Simulation summary

formula, system, functional, remark, result
interstitial S inside the layer in free-standing monolayer WS2 (2H) under 2% biaxial compression, -, dielectric-dependent range-separated hybrid r2SCAN, the same atoms are lower as another defect; such values missed their lab check, transition level above valence band (+1/0) 0.91 eV; transition level below conduction band (+1/0) 2.22 eV; transition level relative to the vacuum level (+1/0) -5.45 eV; transition level above valence band (0/-1) 2.37 eV; transition level below conduction band (0/-1) 0.75 eV; transition level relative to the vacuum level (0/-1) -3.99 eV
zircon-type ZrSiO4, "H_i center, in the q = +1 charge state", r2SCAN, -, Bader charge of O (one atom 1.0 Å from the defect's centre) -1.48 e; Bader charge of O (one atom 1.9 Å from the defect's centre) -1.50 e; Bader charge of Si (one atom 2.2 Å from the defect's centre) 3.18 e; Bader charge of O (one atom 2.3 Å from the defect's centre) -1.49 e; Bader charge of O (mean over 2 atoms 2.4 Å from the defect's centre) -1.49 e; Bader charge of O (one atom 2.5 Å from the defect's centre) -1.49 e